Relaxed structures from a DFT study of Mn on Si's site in SiGe (F-43m); an ordered alloy

They can include metastable forms, forms that only their symmetry keeps from distorting, and reference structures, such as a clean host or a free molecule. Many lattices were held, and may come from another functional. Learned potentials proposed many of the starting structures, and made any amorphous part.

A supercell with the defect (108 Ge, 1 Mn and 107 Si atoms, net moment 3 μB), relaxed in HSE06:
216
Lattice="-0.0001 0 -16.6403 16.6402 0 0.0001 0 -16.6402 0" pbc="T T T"
Ge 2.773 -13.867 -16.638
Ge 8.34 -13.854 -16.633
Ge 13.895 -13.896 -16.633
Ge -0.001 -11.096 -16.637
Ge 11.146 -11.145 -16.583
Ge 13.856 -8.341 -16.633
Ge 8.248 -8.246 -16.634
Ge 2.768 -2.768 -16.639
Ge 13.867 -2.773 -16.638
Ge 0.012 -0.013 -16.635
Ge 11.096 0.001 -16.637
Si 1.391 -15.258 -15.251
Si 6.941 -15.247 -15.257
Si 4.161 -12.481 -15.253
Si 1.386 -9.708 -15.253
Si 6.939 -9.712 -15.257
Si 4.161 -6.934 -15.258
Si 9.713 -6.94 -15.257
Si 15.248 -6.941 -15.256
Si 1.387 -4.162 -15.254
Si 6.935 -4.161 -15.258
Si 12.481 -4.161 -15.253
Si 4.163 -1.387 -15.255
Si 9.708 -1.386 -15.253
Si 15.257 -1.391 -15.25
Si 12.488 -15.26 -15.245
Si 9.748 -12.508 -15.224
Si 15.261 -12.488 -15.246
Si 12.51 -9.749 -15.224
Ge 8.323 -16.638 -13.866
Ge 0.008 -13.872 -13.862
Ge 5.552 -13.865 -13.869
Ge 2.773 -11.096 -13.866
Ge 8.341 -11.102 -13.877
Ge 5.545 -8.321 -13.865
Ge 11.102 -8.341 -13.878
Ge 16.638 -8.323 -13.866
Ge 13.865 -5.552 -13.869
Ge 2.773 -5.549 -13.868
Ge 8.321 -5.545 -13.865
Ge 0.001 -2.778 -13.865
Ge 5.549 -2.774 -13.868
Ge 11.096 -2.773 -13.866
Ge 2.778 -0.002 -13.866
Ge 13.871 -0.008 -13.862
Ge 11.1 -13.897 -13.837
Ge 13.897 -11.1 -13.837
Si 4.164 -15.254 -12.481
Si 9.711 -15.273 -12.461
Si 15.257 -15.257 -12.478
Si 1.39 -12.483 -12.476
Si 6.94 -12.478 -12.485
Si 12.489 -12.489 -12.473
Si 4.158 -9.711 -12.479
Si 9.71 -9.71 -12.482
Si 15.273 -9.711 -12.461
Si 1.385 -6.935 -12.483
Si 6.937 -6.937 -12.482
Si 12.477 -6.941 -12.486
Si 4.161 -4.161 -12.484
Si 9.711 -4.158 -12.479
Si 15.253 -4.164 -12.48
Si 1.388 -1.388 -12.48
Si 6.935 -1.386 -12.483
Si 12.483 -1.391 -12.476
Ge 2.777 -13.869 -11.093
Ge 8.323 -13.868 -11.095
Ge 13.872 -13.872 -11.086
Ge 0.013 -11.099 -11.08
Ge 5.55 -11.095 -11.096
Ge 11.097 -11.097 -11.095
Ge 2.771 -8.319 -11.095
Ge 8.323 -8.323 -11.095
Ge 13.868 -8.323 -11.095
Ge -0.001 -5.549 -11.094
Ge 5.546 -5.546 -11.098
Ge 11.095 -5.55 -11.096
Ge 2.775 -2.774 -11.095
Ge 8.318 -2.771 -11.095
Ge 13.868 -2.778 -11.092
Ge 0.002 -0.002 -11.092
Ge 5.549 0.001 -11.094
Ge 11.098 -0.013 -11.08
Si 1.388 -15.254 -9.705
Si 6.934 -15.251 -9.708
Si 12.483 -15.257 -9.703
Si 4.162 -12.48 -9.707
Si 9.708 -12.481 -9.708
Si 15.257 -12.483 -9.702
Si 1.388 -9.708 -9.705
Si 6.933 -9.706 -9.709
Si 12.481 -9.708 -9.708
Si 4.158 -6.932 -9.712
Si 9.706 -6.933 -9.709
Si 15.251 -6.934 -9.708
Si 1.386 -4.161 -9.708
Si 6.932 -4.158 -9.711
Si 12.479 -4.162 -9.706
Si 4.161 -1.386 -9.708
Si 9.708 -1.389 -9.705
Si 15.254 -1.388 -9.705
Ge 0.001 -13.869 -8.316
Ge 5.549 -13.866 -8.32
Ge 11.095 -13.867 -8.321
Ge 2.767 -11.096 -8.326
Ge 8.321 -11.093 -8.323
Ge 13.867 -11.095 -8.321
Ge -0.002 -8.318 -8.322
Ge 5.542 -8.318 -8.328
Ge 11.092 -8.321 -8.323
Ge 2.771 -5.545 -8.322
Ge 8.317 -5.542 -8.328
Ge 13.866 -5.549 -8.32
Ge 0 -2.774 -8.32
Ge 5.545 -2.772 -8.322
Ge 11.095 -2.767 -8.325
Ge 2.774 0.001 -8.32
Ge 8.318 0.001 -8.322
Ge 13.869 -0.001 -8.316
Si 4.143 -9.7 -6.951
Si 9.7 -4.143 -6.95
Si 4.161 -15.251 -6.933
Si 9.711 -15.255 -6.936
Si 15.253 -15.253 -6.929
Si 1.386 -12.48 -6.931
Si 6.934 -12.476 -6.933
Si 12.48 -12.481 -6.933
Si 9.704 -9.705 -6.936
Si 15.255 -9.711 -6.935
Si 1.382 -6.932 -6.936
Si 6.927 -6.927 -6.944
Si 12.476 -6.935 -6.933
Si 4.158 -4.158 -6.936
Si 15.251 -4.161 -6.933
Si 1.386 -1.386 -6.933
Si 6.931 -1.383 -6.935
Si 12.48 -1.386 -6.931
Ge 5.52 -11.09 -5.574
Ge 2.765 -8.317 -5.551
Ge 8.311 -8.312 -5.564
Ge 11.09 -5.52 -5.574
Ge 8.318 -2.766 -5.551
Ge 5.546 -16.636 -5.548
Ge 11.095 -16.637 -5.543
Ge 2.773 -13.866 -5.545
Ge 8.321 -13.869 -5.549
Ge 13.865 -13.865 -5.541
Ge 11.091 -11.091 -5.549
Ge 16.637 -11.095 -5.543
Ge 13.869 -8.321 -5.549
Ge 5.544 -5.544 -5.55
Ge 16.636 -5.546 -5.548
Ge 2.771 -2.771 -5.548
Ge 13.866 -2.773 -5.545
Ge -0.001 0.001 -5.545
Si 1.385 -15.251 -4.159
Si 6.937 -15.252 -4.157
Si 12.477 -15.247 -4.152
Si 4.161 -12.476 -4.16
Si 9.712 -12.476 -4.155
Si 15.247 -12.477 -4.152
Si 1.385 -9.706 -4.161
Si 6.896 -9.694 -4.199
Si 12.477 -9.712 -4.155
Si 4.149 -6.927 -4.166
Si 9.694 -6.897 -4.199
Si 15.252 -6.937 -4.157
Si 1.382 -4.158 -4.162
Si 12.476 -4.161 -4.159
Si 6.927 -4.149 -4.166
Si 4.158 -1.382 -4.162
Si 9.706 -1.385 -4.16
Si 15.251 -1.385 -4.159
Ge 11.102 -8.244 -2.852
Ge 13.868 -16.638 -2.77
Ge 5.544 -13.869 -2.774
Ge 11.1 -13.854 -2.752
Ge 16.638 -13.868 -2.77
Ge 2.771 -11.093 -2.773
Ge 8.245 -11.097 -2.85
Ge 13.854 -11.101 -2.751
Ge -0.001 -8.323 -2.771
Ge 5.53 -8.312 -2.782
Ge 2.765 -5.542 -2.776
Ge 8.313 -5.53 -2.782
Ge 13.869 -5.545 -2.773
Ge -0.002 -2.771 -2.775
Ge 5.542 -2.766 -2.776
Ge 11.093 -2.771 -2.773
Ge 2.771 0.002 -2.775
Ge 8.323 0.001 -2.771
Si 4.158 -15.255 -1.383
Si 9.709 -15.252 -1.384
Si 15.272 -15.272 -1.382
Si 1.386 -12.481 -1.385
Si 6.939 -12.477 -1.384
Si 4.158 -9.705 -1.389
Mn 9.736 -9.733 -1.364
Si 15.252 -9.709 -1.384
Si 1.385 -6.933 -1.387
Si 6.898 -6.897 -1.4
Si 12.477 -6.94 -1.382
Si 9.705 -4.158 -1.389
Si 15.255 -4.158 -1.383
Si 4.144 -4.144 -1.393
Si 1.388 -1.388 -1.386
Si 6.933 -1.385 -1.388
Si 12.48 -1.386 -1.385
Si 12.507 -12.507 -1.343
Ge 5.551 -16.637 0.001
Ge 5.546 -11.092 -0.003
Ge 2.771 -8.321 -0.001
Ge 16.637 -5.55 0.002
Ge 5.521 -5.521 -0.003
Ge 11.092 -5.545 -0.002
Ge 8.321 -2.771 -0.001
